At the PBEsol+DMFT level, HfCo2Ga5 in I4/mmm shows a largest lasting moment of a d shell in the paramagnet of 0.198 μB, a largest instantaneous moment of a d shell of 1.369 μB and a mass enhancement of the quasiparticles of 1.335.
According to PBEsol+DMFT, the (110) FePd4Pt4 surface in I4/mmm, no. 139 (11.6 Å film) has a largest lasting moment of a d shell in the paramagnet of 2.954 μB and a largest instantaneous moment of a d shell of 3.080 μB.
According to PBEsol+DMFT, murdochite-type Mg6MnO8 has a largest lasting moment of a d shell in the paramagnet of 2.992 μB and a largest instantaneous moment of a d shell of 3.191 μB.
At the PBEsol+DMFT level, a thin film exposing the (100) face of FeMoNiPt (about 7 Å thick, with Ru for the outermost Fe) shows a largest lasting moment of a d shell in the paramagnet of 1.359 μB, a largest instantaneous moment of a d shell of 2.176 μB and a mass enhancement of the quasiparticles of 1.793.
According to PBEsol+DMFT, neutral antisite iridium on the ruthenium sublattice in IrMnNbRu in F-43m, no. 216 (32-atom cell) has a largest lasting moment of a d shell in the paramagnet of 3.909 μB and a largest instantaneous moment of a d shell of 4.016 μB.
According to PBEsol+DMFT, Ti substituting for Mn in V3MnGa2C2 in P3m1 (1 in 4) has a largest lasting moment of a d shell in the paramagnet of 1.461 μB and a largest instantaneous moment of a d shell of 2.394 μB.
According to PBEsol+DMFT, Ti substituting for Si (site 1 of 2) in 4H-SiC in P63mc (25% Ti) has a largest lasting moment of a d shell in the paramagnet of 0.033 μB and a largest instantaneous moment of a d shell of 1.463 μB.
At the PBEsol+DMFT level, an oxygen-for-sulfur substitution (site 2 of 3) in Cr5S8 in C2/m, no. 12 (1 in 16) (remark: not the ground state) shows a largest lasting moment of a d shell in the paramagnet of 3.104 μB and a largest instantaneous moment of a d shell of 3.351 μB.